Simulation summary

crystal & symmetry & system & functional & result \\
\hline
Ca$_2$AlSi & #38 & (010) face, 6.6 Å film & r2SCAN & mean nearest-neighbour (NN) spacing 2.791 Å; film thickness (nucleus to nucleus) 4.626 Å; minimum interatomic distance 2.463 Å \\
LaIrGe$_2$Si & #107 & (100) face, 6.6 Å film & r2SCAN & mean nearest-neighbour (NN) spacing 2.551 Å; film thickness (nucleus to nucleus) 4.633 Å; minimum interatomic distance 2.330 Å \\
MgLa$_2$VO$_6$ & #148 & (11$\bar{2}$0) face, 5.5 Å film & HSE06 & mean nearest-neighbour (NN) spacing 1.951 Å; film thickness (nucleus to nucleus) 5.107 Å; minimum interatomic distance 1.697 Å \\
Sc$_2$AsTe & #194 & (11$\bar{2}$0) face, 9.8 Å film & r2SCAN & mean nearest-neighbour (NN) spacing 2.693 Å; film thickness (nucleus to nucleus) 8.505 Å; minimum interatomic distance 2.588 Å \\
MgPdF$_4$ & - & film, in (010) orientation,, about 13 Å thick ({110} on the underlying tetragonal axes), with Br for the outermost F & PBEsol & mean nearest-neighbour (NN) spacing 2.077 Å; vertical height h between the lowest and highest atoms 14.06 Å; distance from a substituent to the closest unsubstituted atom of the slab 2.602 Å \\
ilmenite-type ZnSnO$_3$ & #148 & (10$\bar{1}$1) face, 17.5 Å film & HSE06 & mean nearest-neighbour (NN) spacing 2.004 Å; film thickness (nucleus to nucleus) 17.34 Å; minimum interatomic distance 1.893 Å \\
MgNiO$_3$ & #62 & (001) face, 9.7 Å film & r2SCAN & mean nearest-neighbour (NN) spacing 1.870 Å; film thickness (nucleus to nucleus) 8.929 Å; minimum interatomic distance 1.765 Å \\
Cs$_2$LiIrBr$_6$ & #164 & (11$\bar{2}$0) face, 14.9 Å film & HSE06 & mean nearest-neighbour (NN) spacing 2.736 Å; film thickness (nucleus to nucleus) 14.76 Å; minimum interatomic distance 2.484 Å \\
Cd$_5$S$_3$Se$_2$ & #44 & (010) face, 10.5 Å film & HSE06 & mean nearest-neighbour (NN) spacing 2.541 Å; film thickness (nucleus to nucleus) 8.770 Å; minimum interatomic distance 2.493 Å \\
Y2Co2Ga & Cmmm & (100) surface, 5.6 Å film & PBEsol & mean nearest-neighbour (NN) spacing 2.476 Å; film thickness (nucleus to nucleus) 3.634 Å; minimum interatomic distance 2.260 Å \\
Sc$_4$RhAu$_2$Ag & #166 & (11$\bar{2}$0) face, 4.7 Å film & r2SCAN & mean nearest-neighbour (NN) spacing 2.666 Å; film thickness (nucleus to nucleus) 2.415 Å; minimum interatomic distance 2.570 Å \\
Zr2Co2Sn & P4/mbm & (100) surface, 7.1 Å film & r2SCAN & mean nearest-neighbour (NN) spacing 2.578 Å; film thickness (nucleus to nucleus) 5.590 Å; minimum interatomic distance 2.500 Å \\
Sc$_2$S$_3$ & #70 & (001) face, 16.4 Å film & HSE06 & mean nearest-neighbour (NN) spacing 2.515 Å; film thickness (nucleus to nucleus) 14.69 Å; minimum interatomic distance 2.432 Å \\
NiSiP2 & P3m1 & (11-20) surface, 5.2 Å film & r2SCAN & mean nearest-neighbour (NN) spacing 2.152 Å; film thickness (nucleus to nucleus) 4.110 Å; minimum interatomic distance 2.097 Å \\
BaRhZn$_2$ & #160 & (11$\bar{2}$0) face, 8.7 Å film & PBEsol & mean nearest-neighbour (NN) spacing 2.610 Å; film thickness (nucleus to nucleus) 7.239 Å; minimum interatomic distance 2.463 Å \\
Pt6Ni5Si & Cmmm & (010) surface, 17.3 Å film & r2SCAN & mean nearest-neighbour (NN) spacing 2.558 Å; film thickness (nucleus to nucleus) 15.77 Å; minimum interatomic distance 2.512 Å \\
ScV$_4$Ru$_5$ & #123 & (110) face, 8.5 Å film & r2SCAN & mean nearest-neighbour (NN) spacing 2.485 Å; film thickness (nucleus to nucleus) 7.209 Å; minimum interatomic distance 2.341 Å \\
TiNbNi$_2$Zn$_2$ & - & film, in (10$\bar{1}$0) orientation,, about 15 Å thick, with Co for the outermost Ni & PBEsol & mean nearest-neighbour (NN) spacing 2.457 Å; vertical height h between the lowest and highest atoms 13.65 Å; distance from a substituent to the closest unsubstituted atom of the slab 2.327 Å \\
NbW$_3$Mo$_6$ & #11 & (010) face, 4.4 Å film & r2SCAN & mean nearest-neighbour (NN) spacing 2.563 Å; film thickness (nucleus to nucleus) 2.227 Å; minimum interatomic distance 2.543 Å \\
BaGa$_5$ & #191 & (11$\bar{2}$0) face, 9.1 Å film & r2SCAN & mean nearest-neighbour (NN) spacing 2.791 Å; film thickness (nucleus to nucleus) 6.881 Å; minimum interatomic distance 2.567 Å \\
Ti4Rh5Al & P4/mmm & (110) surface, 6.2 Å film & r2SCAN & mean nearest-neighbour (NN) spacing 2.587 Å; film thickness (nucleus to nucleus) 4.456 Å; minimum interatomic distance 2.523 Å \\
Cu3Sn & P63/mmc & (10-10) surface, 14.3 Å film & r2SCAN & mean nearest-neighbour (NN) spacing 2.567 Å; film thickness (nucleus to nucleus) 12.90 Å; minimum interatomic distance 2.458 Å \\
Au3Ag & P63/mmc & (0001) surface, 4.8 Å film & r2SCAN & mean nearest-neighbour (NN) spacing 2.881 Å; film thickness (nucleus to nucleus) 2.497 Å; minimum interatomic distance 2.879 Å \\
Nb$_2$CrFe$_3$ & #194 & (10$\bar{1}$0) face, 8.3 Å film & PBEsol & mean nearest-neighbour (NN) spacing 2.443 Å; film thickness (nucleus to nucleus) 6.910 Å; minimum interatomic distance 2.273 Å \\